r²SCAN gives neodymium zinc nitride (Nd3ZnN) in Pm-3m a bulk modulus B of 76 GPa.
r²SCAN gives Cr8Rh intermetallic in I4/mmm a net magnetic moment μ of 0.00 μB/atom.
HSE06 predicts that silver indium sulfide (AgInS2) in P-4m2 has a calculated electronic band gap of 1.31 eV. In experiments on AgInS2 (phase not stated), the band gap is 1.95 eV.
r2SCAN+rVV10 predicts that a (1 0 2)-oriented surface of Be1 Ge1 P2 in I-42d has a surface energy σ of 1.33 J/m2.
r²SCAN predicts that lanthanum rhodium selenide (La3RhSe2) in I4/mmm has a shear modulus of 31 GPa and a Young's modulus E of 81 GPa.
PBEsol predicts that scandium indium nitride (Sc6In2N) in Fm-3m has a bulk modulus B of 81 GPa.
r²SCAN gives Ge2 O7 Sc2 in P2_1/c an elongation of the Wulff shape of 1.05, a flatness of the Wulff polyhedron of 1.2, a percentage of total facet area from the dominant form in the equilibrium morphology of 30 %, a weighted surface energy of the Wulff shape of 0.97 J/m2, a formation energy at a particle size of 5 nm of -2.593 eV per atom and an equilibrium morphology sphericity of 0.90.
r²SCAN predicts that a (0 1 1)-oriented surface of Ge3 Ni4 Si1 in P2_1/m (no spin) has a surface energy σ of 1.58 J/m2.